First-principles data

alpha-Al2O3 (R-3c), Ga on Al's site next to Y on Al's site, charge -2, atom: Y with 6 O at 2.15 to 2.21 Å and 1 Ga at 2.60 Å, part of the defect | r2SCAN ΔSCF (remark: such values missed their lab check, which had only other elements) | core-level Y 3d binding-energy shift (relative to Y on Al's site at charge 0): -2.79 eV | initial-state part of the Y 3d shift (relative to Y on Al's site at charge 0): -2.25 eV | final-state (screening) part of the Y 3d shift (relative to Y on Al's site at charge 0): -0.54 eV